Simulation summary

CH on Mo₃Si(110) with Si termination and an N precoverage of 11.8 per nm², periodic surface cell of 1.35 square nanometres by rev-vdW-DF2 (remark: the surface itself rearranges; the layer rearranges into a higher form than its reference, and a lower one may exist; the layer has a lower arrangement that the search missed; may include a further rebuilding of the surface) => net Bader charge on the adsorbate -1.75 e, work function change on adsorption 0.10 eV, highest harmonic wavenumber of the adsorbate 3015 cm-1
Cl/Ge(111), reaction BH3(g) + Cl* → BH2* + HCl(g) (exchange with a surface group; the two bonds swap partners) at a surface Ge atom, 1.25 nm² simulation cell by r²SCAN+rVV10 => length of the new B-Ge bond in the product 2.11 Å